Computed values

Ti4InC2Se (space group P-6m2, #187) by r2SCAN meta-GGA => spectral position of the reflectivity minimum 410 nm, dip reflectance 39 %
La2Rh5Ga2Sn (space group P4/mbm, #127) by r2SCAN meta-GGA => spectral position of the reflectivity minimum 460 nm, dip reflectance 42 %
Ca2LaZn2Ge2 (space group R-3m, #166) by r²SCAN+rVV10 => spectral position of the reflectivity minimum 470 nm, dip reflectance 40 %
HfCoGa5 (space group P4/mmm, #123) by r2SCAN meta-GGA => spectral position of the reflectivity minimum 560 nm, dip reflectance 46 %
Sc3Ru2Ge (space group P4/mmm, #123) by r2SCAN meta-GGA => spectral position of the reflectivity minimum 390 nm, dip reflectance 45 %
Sc3RuPd2 (space group P4/mmm, #123) by r2SCAN meta-GGA => spectral position of the reflectivity minimum 390 nm, dip reflectance 33 %
SrCaCuTe3 (space group Cmcm, #63) by r²SCAN+rVV10 => spectral position of the reflectivity minimum 680 nm, dip reflectance 9 %
Zr2Au2Zn15 (space group R-3m, #166) by r2SCAN meta-GGA => spectral position of the reflectivity minimum 570 nm, dip reflectance 49 %
CrRhZnGa (space group F-43m, #216) by r2SCAN meta-GGA => spectral position of the reflectivity minimum 690 nm, dip reflectance 43 %
Pt3Ga4 (space group C2/m) by r2SCAN meta-GGA => spectral position of the reflectivity minimum 670 nm, dip reflectance 51 %
discandium carbide (Sc2C) (space group R-3m, #166) by r2SCAN meta-GGA => spectral position of the reflectivity minimum 420 nm, dip reflectance 26 %
Ba2Ga3Bi2 (space group C2/m, #12) by r²SCAN+rVV10 => spectral position of the reflectivity minimum 560 nm, dip reflectance 47 %
Ag7Zn2Al2 (space group Imm2) by r2SCAN meta-GGA => spectral position of the reflectivity minimum 480 nm, dip reflectance 62 %
FeCoIrZn (space group F-43m) by r2SCAN meta-GGA => spectral position of the reflectivity minimum 460 nm, dip reflectance 57 %
Na2Cu2S3 (space group C2/m, #12) by r2SCAN meta-GGA => spectral position of the reflectivity minimum 400 nm, dip reflectance 12 %
EuOs2P2 (space group I4/mmm, #139) by r2SCAN meta-GGA => spectral position of the reflectivity minimum 610 nm, dip reflectance 38 %
NbVMn2 (space group Fm-3m, #225) by r2SCAN meta-GGA => spectral position of the reflectivity minimum 460 nm, dip reflectance 50 %
Ba2PdZn6Al (space group R-3m, #166) by r2SCAN meta-GGA => spectral position of the reflectivity minimum 600 nm, dip reflectance 57 %
Hf2TiNi9 (space group P4/mmm, #123) by r2SCAN meta-GGA => spectral position of the reflectivity minimum 480 nm, dip reflectance 60 %
SrMgIn2Ga (space group I-4m2) by r2SCAN meta-GGA => spectral position of the reflectivity minimum 420 nm, dip reflectance 56 %
TaAl14 (space group P4_2/mnm, #136) by r2SCAN meta-GGA => spectral position of the reflectivity minimum 530 nm, dip reflectance 77 %
Sc2CoCu (space group P4/mmm, #123) by r2SCAN meta-GGA => spectral position of the reflectivity minimum 410 nm, dip reflectance 40 %
Y3RhIr2ZnIn2 (space group Amm2) by r2SCAN meta-GGA => spectral position of the reflectivity minimum 520 nm, dip reflectance 50 %
La3Pd4P4 (space group Immm, #71) by r2SCAN meta-GGA => spectral position of the reflectivity minimum 480 nm, dip reflectance 37 %